Computed values

* dissociation of adsorbed BHI$_{2}$ into adsorbed BHI and I on Mo(111): optB88-vdW//rev-vdW-DF2 (remark: the same calculation in rev-vdW-DF2 missed its lab check; the saddle is mainly another motion than the bond's breaking; a reactant or product has no intact minimum; further bonds break past the saddle) activation energy (E$_{a}$) relative to the adsorbed reactant state 0.02 eV, transition-state energy referenced to the vapor-phase reactant -1.22 eV
* reaction Zn(C2H5)2* → Zn(C2H5)* + C2H5* on Ir(111) precovered with 1.9 hfac per nm², 1.61 nm² cell, hfac: hexafluoroacetylacetonate: r2SCAN+rVV10//rev-vdW-DF2 (remark: the same calculation in rev-vdW-DF2 missed its lab check on clean surfaces' barriers; further bonds break past the saddle) activation energy (E$_{a}$) relative to the adsorbed reactant state 0.04 eV, transition-state energy referenced to the vapor-phase reactant -2.55 eV
* reaction Ru(cod)(CO)3* → Ru(cod)(CO)2* + CO* on Ru(0001) precovered with 7.5 O per nm², 1.59 nm² cell, cod: 1,5-cyclooctadiene: r2SCAN+rVV10//rev-vdW-DF2 (remark: the same calculation in rev-vdW-DF2 missed its lab check on clean surfaces' barriers; a ligand is bound by another atom than usual; the barrier may be far too high, as the path may not begin at the reactant's lowest pose) activation energy (E$_{a}$) relative to the adsorbed reactant state 0.54 eV
* reaction N2H4* → 2 NH2* on Rh(111) precovered with 1.3 hfac per nm², 1.57 nm² cell, hfac: hexafluoroacetylacetonate: r2SCAN+rVV10//rev-vdW-DF2 (remark: the same calculation in rev-vdW-DF2 missed its lab check on clean surfaces' barriers; the slab's lower magnetic state isn't used) activation energy (E$_{a}$) relative to the adsorbed reactant state 0.71 eV, reverse barrier height, E$_{b}$,rev, from products at infinite separation on the surface 1.99 eV
* cleavage of SiH$_{3}$Cl* into SiH$_{3}$* and Cl* on the (111) face of Ni/Si-terminated NiSi predosed with 1.9 acac per square nanometre, 1.54 nm² cell, acac: acetylacetonate: RPBE//rev-vdW-DF2 (remark: getting through the layer probably has a higher barrier; the reactant is unbound in this method, so this means little) activation energy (E$_{a}$) relative to the adsorbed reactant state 0.46 eV
* the reaction SiHCl3* → SiHCl2* + Cl* on Si-terminated CoSi2(111) precovered with 3.4 (EtCp) per nm², 1.49 nm² cell: r2SCAN+rVV10//rev-vdW-DF2 (remark: the same calculation in rev-vdW-DF2 missed its lab check on clean surfaces' barriers; the layer has a lower arrangement that the search missed; the barrier may be too high, as the path starts above the reactants' lowest state; the barrier may be too low, as DFT didn't follow the whole path) activation energy (E$_{a}$) relative to the adsorbed reactant state 2.01 eV, transition-state energy referenced to the vapor-phase reactant 1.57 eV
* surface reaction SiHCl$_{3}$* → SiHCl$_{2}$* + Cl* on silicon-terminated tetragonal MoSi$_{2}$(112) precovered with 1.8 C$_{6}$H$_{6}$/nm², supercell area of 1.65 nm²: r2SCAN+rVV10//rev-vdW-DF2 (remark: the same calculation in rev-vdW-DF2 missed its lab check on clean surfaces' barriers; a lower path may have been missed; the saddle is mainly another motion than the bond's breaking) activation energy (E$_{a}$) relative to the adsorbed reactant state 0.59 eV, transition-state energy referenced to the vapor-phase reactant -0.01 eV
* the reaction Sc(Me-amd)Cp2* → Sc(cyclo[CCHCHCHCH])(Me-amd)(Cp)* + H* on Al/Sc-terminated Al3Sc(111) precovered with 6.9 CH3 per nm², 2.03 nm² cell, Me-amd: N,N'-dimethylacetamidinate: RPBE//rev-vdW-DF2 (remark: the reactant is unbound in this method, so this means little) activation energy (E$_{a}$) relative to the adsorbed reactant state 2.93 eV